First-principles data

| formula | space group | system | method | result |
|---|---|---|---|---|
| Ge<sub>2</sub>Ni<sub>2</sub>Zr | I4/mmm, #139 | - | AM05 | formation enthalpy -0.6 eV atom⁻¹ |
| CuNNi | P4/nmm, #129 | at 12 GPa | LDA | DOS within ~0.2 eV of E<sub>F</sub> 0.506 states/eV per atom |
| CaCuO<sub>2</sub> | P4/mmm, #123 | +2% biaxial strain in the (100) plane | r2SCAN | mean atomic volume 12 A^3/atom |
| B2Al4P5As | P3m1 | - | B3PW91 | calculated electronic band gap 1.9 eV |